First-principles data

When Co3N (space group P6322) (+1.6% biaxial strain in the (10-10) plane, other dimensions held) is calculated with SevenNet-l3i5 (machine-learned potential), the energy relative to the unstrained structure is 5.311 meV/atom and the ⟨σ$_∥$⟩ (tension positive) is 5.273 GPa.
We ran PBEsol on TaNb3Ni8 (space group P3m1) and found that its atomic volume is 12.5 Å³/atom.
When ordered Fe$_2$In$_{0.5}$Ga$_{0.5}$N (space group P$\bar{6}$m2, No. 187) is calculated with RPA@PBEsol (remark: doubtful: it includes the strain energy of another functional's geometry), the formation energy from the elements is 0.11 eV atom⁻¹.
When Cd$_2$ZnS$_2$Se (space group Imm2, No. 44) is calculated with r2SCAN, the atomic volume is 24.4 Å³/atom.